Calculated properties

We ran SCAN0 on monoclinic InAlTe₃ in #11 (on the lattice of BiAlTe3) and found that its calculated band gap is 1.88 eV. When orthorhombic RuNi in #59 is calculated with HISS, the calculated band gap is 0.00 eV. When Na2YBiTe4 in P2/m (+2% biaxial strain in the (100) plane, other dimensions held) is calculated with DSH, the calculated band gap is 1.94 eV. When cubic HfIrGa in #216 (on the lattice of HfIrSn) is calculated with HSE, the calculated band gap is 0.00 eV. When rhombohedral CaAl₂B₂O₇ in #155 (at 4 GPa) is calculated with DFT-LDA, the calculated band gap is 4.75 eV. We ran HSE on InAl6Sb3As4 in C2/m (at 4 GPa) and found that its calculated band gap is 0.00 eV. We ran DD-RSH-CAM on K2NaOBr in P4/mmm and found that its calculated band gap is 4.26 eV. We ran HSE on tetragonal KRbH₂F₄ in #97 and found that its calculated band gap is 8.99 eV. When Cu2CdGeTe4 in I-42m is calculated with r²SCAN, the calculated band gap is 0.15 eV. We ran LDA (VWN) on KNaCu2Se2 in P-3m1 (-2% biaxial strain in the (0001) plane) and found that its calculated band gap is 0.00 eV. When CuAu-ordered Ga₀.₅Al₀.₅N is calculated with HSE, the calculated band gap is 4.18 eV. When monoclinic Sn₇C in #6 is calculated with HSE12s, the calculated band gap is 0.00 eV. When hexagonal La₃CuSnSe₇ in #173 (-2.4% biaxial strain in the (0001) plane) is calculated with mBEEF, the calculated band gap is 1.50 eV. We ran HSE on Ge2BiSbS5 in Cm (on the lattice of Ge2BiSbSe5) and found that its calculated band gap is 0.93 eV. We ran r²SCAN on tetragonal LaAuAgGe₂ in #119 and found that its calculated band gap is 0.00 eV. We ran HSE on α-Bi₂O₃ in #14 (at 10 GPa) and found that its calculated band gap is 2.98 eV. In experiments on Bi2O3 (P21/c) at ambient pressure, the band gap is 2.8 eV (approximate). When MgCd2HgS4 in P3m1 is calculated with HSE, the calculated band gap is 1.76 eV. When monoclinic CuAlO₂ in #12 is calculated with HSE, the calculated band gap is 3.49 eV. We ran optB86b-vdW on monoclinic YScIn₂N₄ in #10 (-1.2% biaxial strain in the (001) plane) and found that its calculated band gap is 1.74 eV. We ran HSE on orthorhombic Rb₂AuCl in #63 (+2.4% uniaxial strain along [010]) and found that its calculated band gap is 0.71 eV. When cubic ZrIrAuAl in #216 is calculated with HSE12s, the calculated band gap is 0.00 eV. We ran HSE on monoclinic In₆Al₂N₅As₃ in #8 and found that its calculated band gap is 0.00 eV. We ran OFR2 on Mo2Cr3Fe in R-3m (+1.5% uniaxial strain along [11-20]) and found that its calculated band gap is 0.00 eV. We ran GW (G0W0 from PBEsol) on rhombohedral ScIn₂AlN₄ in #160 (+2% biaxial strain in the (0001) plane) and found that its calculated band gap is 2.22 eV.